DFT results

* Cr5B3 (space group I4/mcm): PBE density of electronic states g(E) within roughly 0.4 eV on either side of the Fermi level 0.792 states/eV per atom
* B$_{4}$ReTa (space group No. 187): r2SCAN+rVV10 density of electronic states g(E) within roughly 0.4 eV on either side of the Fermi level 0.262 states/eV per atom
* NbWMo2Ge8 (space group Pmmm): MS2 density of electronic states g(E) within roughly 0.4 eV on either side of the Fermi level 0.275 states/eV per atom
* CoPW (space group No. 62), uniaxial [010] strain of -1%: AM05 density of electronic states g(E) within roughly 0.4 eV on either side of the Fermi level 0.619 states/eV per atom
* Nb8C3N5 (space group Pmmm), +1.5% biaxial strain in the (001) plane: WC density of electronic states g(E) within roughly 0.4 eV on either side of the Fermi level 0.431 states/eV per atom
* MoPt2Si3 (space group Pmc21), +3% uniaxial strain along [100], other dimensions held: r2SCAN density of electronic states g(E) within roughly 0.4 eV on either side of the Fermi level 0.200 states/eV per atom, E(ε) − E(0) 13.18 meV per atom, uniaxial stress σ (positive in tension) 9.328 GPa
* NaMo6Se8 (space group R-3), at 8 GPa: GFN1-xTB (tight binding) density of electronic states g(E) within roughly 0.4 eV on either side of the Fermi level 0.707 states/eV per atom
* Hf3Nb5N8 (space group Pmm2): PBEsol density of electronic states g(E) within roughly 0.4 eV on either side of the Fermi level 0.305 states/eV per atom
* thiospinel CoNi2S4 (space group Fd-3m), -2% biaxial strain in the (100) plane: PBE density of electronic states g(E) within roughly 0.4 eV on either side of the Fermi level 0.540 states/eV per atom, E(ε) − E(0) 7.520 meV per atom, mean in-plane stress (negative in compression) -4.026 GPa
* WNb3S8 (space group P-6m2), +2% biaxial strain in the (0001) plane: GFN1-xTB (tight binding) density of electronic states g(E) within roughly 0.4 eV on either side of the Fermi level 0.734 states/eV per atom, E(ε) − E(0) 6.990 meV per atom, mean in-plane stress (negative in compression) 3.033 GPa
* N$_{7}$Nb$_{4}$Ta$_{3}$ (space group No. 12): LDA density of electronic states g(E) within roughly 0.4 eV on either side of the Fermi level 0.381 states/eV per atom
* Cr$_{3}$Mn$_{3}$O$_{8}$ (space group No. 166): PBEsol (remark: not the ground state) density of electronic states g(E) within roughly 0.4 eV on either side of the Fermi level 0.214 states/eV per atom, DOS spin polarization near E$_{F}$ 74.19 %, maximum local spin moment 4.487 μB
* Ge$_{3}$I$_{4}$P$_{4}$Zn$_{3}$ (space group No. 44): vdW-DF density of electronic states g(E) within roughly 0.4 eV on either side of the Fermi level 0.311 states/eV per atom
* C$_{6}$NbTa$_{3}$Ti$_{2}$ (space group No. 5), at p = 10 GPa: optB88-vdW density of electronic states g(E) within roughly 0.4 eV on either side of the Fermi level 0.308 states/eV per atom
* Mo$_{2}$N$_{3}$W (space group No. 187): r2SCAN density of electronic states g(E) within roughly 0.4 eV on either side of the Fermi level 0.440 states/eV per atom
* AgCo$_{2}$CuNb$_{2}$ (space group No. 51), +4.5% shear, axes [100] and [010]: AM05 density of electronic states g(E) within roughly 0.4 eV on either side of the Fermi level 1.319 states/eV per atom, DOS spin polarization near E$_{F}$ -2.74 %, maximum local spin moment 0.410 μB